DFT results

## bare monoclinic HfO2(-111), ordered monolayer of the thiol C10H5F17S (R-SH → RS* + H*, R = 1H,1H,2H,2H-perfluorodecyl, H* on a surface anion), 2.29 molecules per nm², 1 per cell
BEEF-vdW on rev-vdW-DF2 geometries results
remark: this kind of calculation missed its lab check; such changes were mostly too negative
coating-induced vacuum level shift without band bending: -0.32 eV